First-principles data

| compound | space group | case | theory | remark | result |
|---|---|---|---|---|---|
| ordered Ga0.5Al0.5Sb | P-4m2, tetragonal | carriers: electrons | a model fitted to full electron-phonon transport (PBEsol, on bands fitted to HSE06's, with spin-orbit coupling) | not converged | peak power factor with electrons 90 μW/(cm K²) |
| ErNiZnSi2 | I-4m2, tetragonal | - | phonons alone in r²SCAN, at 300 K | - | mean free path of electrons at 300 K 17.3 nm |
| Sr2Hf3O8 | C2/m, monoclinic | - | r²SCAN0 | - | volume 15.0 Å³/atom |
| MgHfGa2 | P4/mmm, tetragonal | - | PBEsol | - | shear modulus 61 GPa; Young's modulus 151 GPa |